{"compound": "electron-impact cracking of BCl2(OSiH3) gas to BCl2⁺ + SiH3O + 2e⁻", "method": "PBE0-D3(BJ)//ωB97X-D3(BJ)", "remark": "not checked against measurements", "thermochemical threshold energy at 0 K [eV]": 13.63}
{"compound": "hexagonal WRh3", "space_group": "P6_3/mmc, No. 194", "system": "relaxed using the r2SCAN functional", "method": "r²SCAN + Boltzmann transport with a constant mean free path", "remark": "this method missed its lab check", "ordinary weak-field Hall coefficient at 295 K (negative if electron-like) (field along a) [×10⁻¹⁰ m³/C]": 0.599, "ordinary weak-field Hall coefficient at 295 K (negative if electron-like) (field along c) [×10⁻¹⁰ m³/C]": 2.23, "ordinary weak-field Hall coefficient at 295 K (negative if electron-like) (averaged over directions) [×10⁻¹⁰ m³/C]": 1.14}
{"compound": "one Au atom on substrate-free monolayer 1H-WSe2 with an isolated O_Se point defect in the top Se sublayer", "method": "rev-vdW-DF2 on r²SCAN+rVV10 geometries", "remark": "not checked against measurements", "barrier to pass through the sheet from where it lands (from above) [eV]": 4.27, "barrier to pass through the sheet from where it lands (from below) [eV]": 4.27}
{"compound": "F/TiN(100) at a coverage of 5.6 atoms/nm² on the initially bare surface", "system": "recoil ejection of TiF from the surface, 8.993 eV of recoil energy imparted along the outward normal to the entire TiF moiety, attached via 5 Ti–N bonds with its Ti lying 1.79 Å beneath the topmost atom, 0.71 nm² simulation cell, 0 K, single run", "method": "r²SCAN molecular dynamics", "kinetic energy of the TiF along the normal (at 10.15 fs) [eV]": 8.25, "kinetic energy of the TiF along the normal (at 21.66 fs) [eV]": 6.32, "kinetic energy of the TiF along the normal (at 34.67 fs) [eV]": 4.08, "kinetic energy of the TiF along the normal (at 50.7 fs) [eV]": 2.55, "kinetic energy of the TiF along the normal (at 70.35 fs) [eV]": 1.81, "kinetic energy of the TiF along the normal (at 95.61 fs) [eV]": 1.41}
{"compound": "polar dissociation of an isolated ZrBr4 molecule to ZrBr3⁺ and Br⁻ by electron impact", "method": "B2GP-PLYP-D3(BJ)//ωB97X-D3(BJ)", "remark": "not checked against measurements", "thermochemical threshold energy at 0 K [eV]": 8.68}
{"compound": "amorphous In-Ga oxide (In:Ga = 1:5)", "system": "O atom (bonded to 3 Ga; 2.54 Å from the defect) at an O vacancy (charge +2; the missing O was bonded to 4 Ga; nearest metals Ga at 2.2 Å, Ga at 2.2 Å, Ga at 2.5 Å, Ga at 2.7 Å and Ga at 3.5 Å)", "method": "r2SCAN meta-GGA", "remark": "such values missed their lab check; a learned potential made the glass", "quadrupole coupling C_Q of ¹⁷O [MHz]": 5.81, "field-gradient asymmetry η": 0.06}
{"compound": "amorphous 1:1:4 indium-gallium-zinc oxide", "system": "O atom (bonded to 2 Ga and 1 Zn; 3.07 Å from the defect) at interstitial H (charge -1; as a hydroxyl; nearest metals Zn at 2.2 Å, Zn at 2.4 Å, Zn at 2.4 Å, Ga at 2.6 Å and In at 2.9 Å)", "method": "HSE06 on r²SCAN geometries", "remark": "such values missed their lab check; a learned potential made the glass; it may ionize in a larger cell; metals trap two of the electrons, and in HSE06 such forms are almost never as stable as charge +1", "quadrupole coupling C_Q of ¹⁷O [MHz]": 4.79}
{"compound": "clean Si(001)-2×1 with one Ge atom at the nearest top-layer site of the same type, not bonded to the site", "system": "reaction PH3(g) → PH2* + H* (dissociative adsorption) at the two atoms of one dimer (bare Si and bare Si), periodic surface cell, 2.36 nm²", "method": "transition-state theory on HSE06-D3(BJ)//r²SCAN+rVV10", "remark": "r2SCAN+rVV10 missed its lab check on barriers", "log10 of the rate of crossing the barrier in s⁻¹ (from the gas at 1 Torr, per free site, 1000 °C)": 4.7}